DFT results

In3GaP4 [P-43m], holes by HSE06+SOC → Seebeck coefficient at 900 K (doping 1e+18 per cm³) 688 μV/K, Seebeck coefficient at 900 K (doping 1e+19 per cm³) 490 μV/K, Seebeck coefficient at 900 K (doping 1e+20 per cm³) 296 μV/K, Seebeck coefficient at 900 K (doping 1e+21 per cm³) 123 μV/K
Mn2V3O8 [C2/m], at 600 K by r2SCAN+U → frequency below which heat is carried (50%) 69 cm-1, frequency below which heat is carried (90%) 254 cm-1